Crystal & Case & Functional & Remark & ⁶⁷Zn quadrupole coupling constant (C_Q) [MHz] & Asymmetry η_Q of the quadrupole coupling tensor \\
\hline
amorphous InGaZnO4 (cooled at 270 K/ps) & Zn atom (bonded to 4 O; 2.77 Å from the defect) at interstitial H (charge +1; as a hydroxyl; nearest metals In at 2.4 Å, In at 2.6 Å, Zn at 2.8 Å, Zn at 2.8 Å and Ga at 2.8 Å) & DFT (r2SCAN) & such values missed their lab check; a learned potential made the glass & -27.3 & 0.52 \\